According to HSE06 hybrid DFT, the point defect Si$_\text{As}$ in Sc$_3$AsS$_2$ (space group P$\bar{3}$m1, #164) (site fraction 1/4) has an electronic density of states near the Fermi level (within about 0.4 eV) of 0.331 states/eV per atom.

According to DFT-LDA, VMo$_3$Se$_5$Te$_3$ (space group Pm, #6) has an electronic density of states near the Fermi level (within about 0.4 eV) of 0.427 states/eV per atom.